DFT results

AgIr2Sn2 [No. 164]
functional: hybrid DFT (HSE06)
bulk modulus: 154 GPa